Simulation summary

At the r2SCAN with spin–orbit coupling level, trigonal Ra3HgGe2O8 (No. 164) shows a spin splitting ΔEVB of 0.00 meV, a coefficient α of the SOC-induced valence-band spin splitting of 0.00 eV Å, a SOC-induced conduction-band spin splitting of 0.00 meV and a k-linear conduction-band spin-splitting coefficient of 0.00 eV Å.

At the r2SCAN with spin–orbit coupling level, orthorhombic BaGaF5 (No. 19) shows a spin splitting ΔEVB of 2 meV and a SOC-induced conduction-band spin splitting of 0.00 meV.

According to r2SCAN with spin–orbit coupling, orthorhombic In2S3 (No. 44) has a spin splitting ΔEVB of 0.00 meV and a SOC-induced conduction-band spin splitting of 0.00 meV.

At the r2SCAN with spin–orbit coupling level, monoclinic Rb2BaSrBr6 (No. 14) shows a spin splitting ΔEVB of 0.00 meV, a coefficient α of the SOC-induced valence-band spin splitting of 0.00 eV Å, a SOC-induced conduction-band spin splitting of 0.00 meV and a k-linear conduction-band spin-splitting coefficient of 0.00 eV Å.

At the r2SCAN with spin–orbit coupling level, tetragonal SrAl2Te4 (No. 87) shows a spin splitting ΔEVB of 0.00 meV, a coefficient α of the SOC-induced valence-band spin splitting of 0.00 eV Å, a SOC-induced conduction-band spin splitting of 0.00 meV and a k-linear conduction-band spin-splitting coefficient of 0.00 eV Å.

According to r2SCAN with spin–orbit coupling, CaTi(BO3)2 (R-3) has a spin splitting ΔEVB of 0.00 meV, a coefficient α of the SOC-induced valence-band spin splitting of 0.00 eV Å, a SOC-induced conduction-band spin splitting of 0.00 meV and a k-linear conduction-band spin-splitting coefficient of 0.00 eV Å.

At the r2SCAN with spin–orbit coupling level, monoclinic K2HfCl2F4 (No. 12) shows a spin splitting ΔEVB of 0.00 meV, a coefficient α of the SOC-induced valence-band spin splitting of 0.00 eV Å, a SOC-induced conduction-band spin splitting of 0.00 meV and a k-linear conduction-band spin-splitting coefficient of 0.00 eV Å.

According to r2SCAN with spin–orbit coupling, BeSe2O5 (P-1) has a spin splitting ΔEVB of 0.00 meV, a coefficient α of the SOC-induced valence-band spin splitting of 0.00 eV Å, a SOC-induced conduction-band spin splitting of 0.00 meV and a k-linear conduction-band spin-splitting coefficient of 0.00 eV Å.

At the r2SCAN with spin–orbit coupling level, trigonal K3Mg2HgF9 (No. 164) shows a spin splitting ΔEVB of 0.00 meV, a coefficient α of the SOC-induced valence-band spin splitting of 0.00 eV Å, a SOC-induced conduction-band spin splitting of 0.00 meV and a k-linear conduction-band spin-splitting coefficient of 0.00 eV Å.

According to r2SCAN with spin–orbit coupling, monoclinic SnGe2O6 (No. 15) has a spin splitting ΔEVB of 0.00 meV, a coefficient α of the SOC-induced valence-band spin splitting of 0.00 eV Å, a SOC-induced conduction-band spin splitting of 0.00 meV and a k-linear conduction-band spin-splitting coefficient of 0.00 eV Å.

According to r2SCAN with spin–orbit coupling, tetragonal Ba3SiS5 (No. 140) has a spin splitting ΔEVB of 0.00 meV, a coefficient α of the SOC-induced valence-band spin splitting of 0.00 eV Å, a SOC-induced conduction-band spin splitting of 0.00 meV and a k-linear conduction-band spin-splitting coefficient of 0.00 eV Å.

According to r2SCAN with spin–orbit coupling, KTlSnSe2 (C2/m) has a spin splitting ΔEVB of 0.00 meV, a coefficient α of the SOC-induced valence-band spin splitting of 0.00 eV Å, a SOC-induced conduction-band spin splitting of 0.00 meV and a k-linear conduction-band spin-splitting coefficient of 0.00 eV Å.